B$_2$CdO$_6$Pb (R-3, no. 148) | r2SCAN+rVV10 | enthalpy of formation -1.94 eV/atom
AlPt$_3$ (Pm-3m, no. 221), biaxial ε$_∥$ = -1.2%, (001) plane | PET-OMAD-S (machine-learned potential) | minimum optical phonon frequency ω$_{min}$ at the Γ point (imaginary modes negative) 107.7 cm-1
Co$_2$NiTi (P4/mmm, no. 123) | LDA | magnetization M 0.40 μB per atom
Y2CuO2 (I4/mmm) | HSE06 (remark: without LO-TO splitting) | ω$_{max}$(Γ) 534 cm-1
Ge$_2$MoNbSi$_2$ (Amm2, no. 38) | r2SCAN | minimum optical phonon frequency ω$_{min}$ at the Γ point (imaginary modes negative) 145.0 cm-1
Mo$_9$Ta$_2$Ti (Immm, no. 71) | vdW-DF-C09 (remark: doubtful: it includes the strain energy of another functional's geometry) | enthalpy of formation -0.14 eV/atom
CLu$_2$N$_2$O$_2$ (P-3m1, no. 164) | LDA (remark: doubtful: it includes the strain energy of another functional's geometry) | enthalpy of formation -2.41 eV/atom
Mg2Cd3Te5 (R3m), -3% biaxial strain in the (10-10) plane | PBEsol | energy relative to the unstrained structure 10.94 meV per atom | mean in-plane stress σ$_∥$ (positive = tensile) -1.718 GPa